Calculated properties

| compound | space group | theory | remark | result |
|---|---|---|---|---|
| monoclinic Li8Mn3Si4O15 | Cm, monoclinic | r²SCAN+U | - | energy relative to competing phases 50 meV per atom |
| Bi3ZrIr4O14 | R-3m | r²SCAN | - | energy relative to competing phases 45 meV per atom; density of states at the Fermi energy 0.36 per eV per atom |
| trigonal K2NaLiNb4O8 | P-3m1, trigonal | r²SCAN+rVV10 | - | energy relative to competing phases 6 meV per atom |
| FeBr2 | Pnma | r²SCAN+U+rVV10 | - | energy relative to competing phases 20 meV per atom |
| tetragonal BeV4O9 | P4/n, tetragonal | r²SCAN+U | - | energy relative to competing phases 94 meV per atom |
| tetragonal nickel polonide | P4/nmm, tetragonal | r²SCAN+rVV10 | with spin-orbit coupling | energy relative to competing phases 136 meV per atom |
| hexagonal TaCr2C2P | P6_3/mmc, hexagonal | r²SCAN | - | energy relative to competing phases 37 meV per atom |
| Sr2HfZn | Pmma | r²SCAN | - | energy relative to competing phases 2 meV per atom; density of states at the Fermi energy 0.62 per eV per atom |
| Si3B22C4 | P1 | r²SCAN | - | energy relative to competing phases 64 meV per atom; cohesive energy (E_coh) 6.27 eV/atom |
| NbVO4F2 | P1 | r²SCAN+rVV10 | - | energy relative to competing phases 12 meV per atom |
| triclinic Al2TaO5 | P1, triclinic | r²SCAN | - | energy relative to competing phases 69 meV per atom |
| monoclinic MgB2C6 | P2_1/c, monoclinic | r²SCAN | - | energy relative to competing phases 52 meV per atom |